Computed values

crystal & symmetry & case & method & remark & result \\
\hline
MgO & Fm-3m & Ni on Mg's site, net spin 1 μB at charge +1 and 2 μB at charge 0 & HISS & such values missed their lab check & E_em for electron capture at q = +1 (vertical, if radiative) 4.79 eV; vertical photoionisation energy for hole release from charge state +1 3.02 eV \\
(Ca, Hf) co-doped layered hexagonal AlN with 8.33% Ca and 8.33% Hf on the cation sites, layers held flat & - & in-plane lattice fixed to that of wurtzite (0001) at -3% biaxial strain, one Al40Ca4Hf4N48 special quasirandom structure & HSE06 on r2SCAN+rVV10 geometries & this method missed its lab check & theoretical bandgap (counting any defect levels) 3.63 eV \\
TiN(001)/a-SiO2/TiN(001) stack with 1.7 extra O atoms per nm² & - & Si atom (bonded to 3 O at 1.66 to 1.74 Å and 1 Ti at 2.78 Å; 1.2 Å from the defect's centre; 2.6 Å into the amorphous SiO2 from the electrode's outer plane) at an O vacancy (1.9 Å into the amorphous SiO2 from the electrode's outer plane) in a stack & PBEsol ΔSCF on r2SCAN geometries & atoms' shifts narrowly missed their lab check; one small model of the interface; the shift's zero is unsure by a few tenths of an eV; the frozen core made Si's shifts 12% too large in test molecules & E_B(Si 2p) − ⟨E_B⟩(Si 2p in defect-free amorphous SiO2, 3–5.5 Å from the metal) -1.97 eV; initial-state term of ΔE_B(Si 2p) relative to the mean E_B at 3–5.5 Å from the metal in defect-free amorphous SiO2 -0.98 eV; screening part of the Si 2p XPS chemical shift, measured from the mean line position 3–5.5 Å away from the metal in amorphous SiO2 with the defect absent -0.99 eV \\
bare Mo(110) surface & - & Se atom (bonded to 2 H, and to 2 Mo of the surface) of intact adsorbed H2Se, adsorbed at an areal density of 0.89/nm² & RPBE ΔSCF on r2SCAN+rVV10 geometries & not checked against measurements; at best metastable, as a reacted form is lower & work-function-corrected Se 3d5/2 binding energy shift vs. Se with 2 bonded H neighbours in H2Se vapour (Φ of the adsorbate-free surface added) -1.83 eV \\
gas-phase oxidative addition Ru(CH3)Cp(CO) + H2O → RuH(CH3)Cp(OH)(CO) & - & - & ωB97M-V//ωB97X-D3(BJ) & this method missed its lab check on transition metals' reaction enthalpies; the path may end in a higher isomer of the product & enthalpy change from reactants to products at 298 K 13.7 kJ mol⁻¹; ΔG_rxn (100 °C, 1 bar) 73.4 kJ mol⁻¹; ΔG_rxn (200 °C, 1 bar) 89.4 kJ mol⁻¹; ΔG_rxn (300 °C, 1 bar) 105.1 kJ mol⁻¹; ΔG_rxn (400 °C, 1 bar) 120.7 kJ mol⁻¹ \\
amorphous mixed oxide of indium, gallium and zinc in the atomic proportions 3:1:1 & - & O atom (bonded to 1 In, 1 Ga and 2 Zn; 3.80 Å from the defect) at interstitial H (charge -1; as a hydroxyl; nearest metals Zn at 2.3 Å, In at 2.4 Å, In at 2.5 Å, In at 3.0 Å and In at 3.2 Å) & r²SCAN & such values missed their lab check; a learned potential made the glass; it may ionize in a larger cell; metals trap two of the electrons, and in HSE06 such forms are almost never as stable as charge +1 & ¹⁷O quadrupole coupling constant (C_Q) -2.42 MHz; quadrupolar asymmetry 0.86 \\
isolated Sn adatom on Ni(111) & - & - & transition-state theory on RPBE & the same calculation in r2SCAN+rVV10 missed its lab check on barriers; only a scale, as the barrier is under 3 kT & hopping rate per path in the easiest direction at 25 °C 1.4e+11 s⁻¹; hopping rate per path in the easiest direction at 100 °C 2.2e+11 s⁻¹; hopping rate per path in the easiest direction at 250 °C 3.5e+11 s⁻¹; hopping rate per path in the easiest direction at 400 °C 4.5e+11 s⁻¹ \\
loss of one I atom from adsorbed MoOI to the surface, forming MoO* and I*, on Si-terminated Mo5Si3(110) & - & - & r2SCAN+rVV10//rev-vdW-DF2 & this method puts whole depositions too far uphill & ΔE_rxn (species adsorbed separately) 0.41 eV \\